KSrNb2O6F (Immm), (001) surface, ending in K over 2 O by DFT (r2SCAN) -> surface energy 0.3 J m-2
C12H12BN8Tl (-111) surface (P-1), terminated by N (out of C2N2H), with H (out of C2H), CH (out of CH2), C, H, H (out of CH2), 2 H, 2 C (out of C2H), C2NH (out of C2N2H) and N beneath by r²SCAN+rVV10 -> surface energy 0.2 J m-2